Y3PdNiCuAl3 (space group P3), neutral Ni interstitial, 27-atom cell, from the pure elements by DFT-PBEsol → formation energy 1.0 eV
MgZr₂N₃(001) surface (space group Pnma), 9.5 Å film by HSEsol → density of states within about 0.2 eV of the Fermi level 0.212 states/eV per atom
Ag4Cu (space group C2/c), (001) surface, 4.6 Å film by DFT-PBEsol → work function 4.7 eV
Ag₂InSe₂S (space group Cc), Sn_In center, 1 in 6 by N12 (remark: doubtful: it includes the strain energy of another functional's geometry) → substitution energy -0.3 eV
GaPbIO₆ (space group P312) by MACE-MPA-0 (machine-learned potential) → shear modulus (Hill average) 40.71 GPa, Young's modulus (Hill average) 104.9 GPa, elastic constant C11 180.3 GPa, elastic constant C12 85.69 GPa, elastic constant C13 40.87 GPa, elastic constant C33 99.12 GPa
Ti₂BN(100) surface (space group Cmcm), 6.2 Å film by DFT-r2SCAN → mean distance to the nearest neighbour 1.934 Å, distance between the film's outermost nuclei 4.948 Å, shortest distance between two atoms 1.725 Å
Hg₃Zn₂Te₅ (space group F222) by N12 → theoretical gap between filled and empty levels 0.000 eV
NbRh (space group Pmma), Au substituting for Rh (site 1 of 2), 1 in 12 by MS0 (remark: doubtful: it includes the strain energy of another functional's geometry) → substitution energy 0.4 eV